DFT results

## NaPdPCl6 (space group P-1)
the Bethe-Salpeter equation (on r2SCAN's bands) results
total oscillator strength of the first bright exciton: 0.13 per nm³
height of the lowest singlet exciton above the lowest triplet: 492.4 meV
best-polarised oscillator strength of the first bright exciton: 0.4 per nm³
binding energy of the lowest singlet exciton by the Bethe-Salpeter equation: 1.985 eV
height of the first bright exciton above the lowest singlet: 1413 meV
separation of the lowest singlet from the first that isn't dark: 365 meV

## Sr(HF)2(HF2)F (space group Cmce)
the Bethe-Salpeter equation (on r2SCAN's bands) results
total oscillator strength of the first bright exciton: 0.91 per nm³
height of the lowest singlet exciton above the lowest triplet: 139.2 meV
best-polarised oscillator strength of the first bright exciton: 2.7 per nm³
binding energy of the lowest singlet exciton by the Bethe-Salpeter equation: 2.162 eV
height of the first bright exciton above the lowest singlet: 603 meV
separation of the lowest singlet from the first that isn't dark: 603 meV

## hexagonal Ba₅Re₃O₁₅Br (space group P6₃cm)
the Bethe-Salpeter equation (on r2SCAN's bands) results
total oscillator strength of the first bright exciton: 0.27 per nm³
height of the lowest singlet exciton above the lowest triplet: 1133.8 meV
best-polarised oscillator strength of the first bright exciton: 0.4 per nm³
binding energy of the lowest singlet exciton by the Bethe-Salpeter equation: 1.509 eV
height of the first bright exciton above the lowest singlet: 258 meV
separation of the lowest singlet from the first that isn't dark: 197 meV

## Ba3SiO5 (space group I4/mcm)
the Bethe-Salpeter equation (on r2SCAN's bands) results
total oscillator strength of the first bright exciton: 0.24 per nm³
height of the lowest singlet exciton above the lowest triplet: 7.7 meV
best-polarised oscillator strength of the first bright exciton: 0.7 per nm³
binding energy of the lowest singlet exciton by the Bethe-Salpeter equation: 0.669 eV
height of the first bright exciton above the lowest singlet: 376 meV
separation of the lowest singlet from the first that isn't dark: 376 meV

## rhombohedral AgNO₃ (lunar caustic) (space group R3m)
the Bethe-Salpeter equation (on r2SCAN's bands) results
total oscillator strength of the first bright exciton: 0.14 per nm³
height of the lowest singlet exciton above the lowest triplet: 326.0 meV
best-polarised oscillator strength of the first bright exciton: 0.2 per nm³
binding energy of the lowest singlet exciton by the Bethe-Salpeter equation: 2.042 eV
height of the first bright exciton above the lowest singlet: 968 meV

## Na2GeS3 (space group P21/c)
the Bethe-Salpeter equation (on r2SCAN's bands) results
total oscillator strength of the first bright exciton: 0.21 per nm³
best-polarised oscillator strength of the first bright exciton: 0.6 per nm³
binding energy of the lowest singlet exciton by the Bethe-Salpeter equation: 0.716 eV
separation of the first bright exciton from the lowest singlet: 26 meV
separation of the lowest singlet from the first that isn't dark: 26 meV

## hexagonal K₂Al₂As₂O₇ (space group P6₃mc)
the Bethe-Salpeter equation (on r2SCAN's bands) results
total oscillator strength of the first bright exciton: 3.95 per nm³
height of the lowest singlet exciton above the lowest triplet: 1040.0 meV
best-polarised oscillator strength of the first bright exciton: 5.9 per nm³
binding energy of the lowest singlet exciton by the Bethe-Salpeter equation: 1.520 eV
height of the first bright exciton above the lowest singlet: 0.000 meV
separation of the lowest singlet from the first that isn't dark: 0.000 meV

## rhombohedral Na₃VO₃S (space group R3c)
the Bethe-Salpeter equation (on r2SCAN's bands) results
total oscillator strength of the first bright exciton: 1.07 per nm³
height of the lowest singlet exciton above the lowest triplet: 298.3 meV
best-polarised oscillator strength of the first bright exciton: 3.2 per nm³
binding energy of the lowest singlet exciton by the Bethe-Salpeter equation: 2.234 eV
height of the first bright exciton above the lowest singlet: 385 meV
separation of the lowest singlet from the first that isn't dark: 111 meV